| compound | symmetry | case | theory | volume [Å³ per atom] |
|---|---|---|---|---|
| Cs2TlVSe4 | I-42m, tetragonal | uniaxial [110] strain of -0.75% | DFT (PBEsol) | 34.0 |
| SrCu2 | I41/amd | - | DFT (r2SCAN) | 22.0 |
| RuAl2 | I4/mmm, tetragonal | uniaxial [001] strain of +2.25% | DFT (r2SCAN) | 13.9 |
| RbNa2CuO2 | I4/mmm, tetragonal | - | AM05 | 17.2 |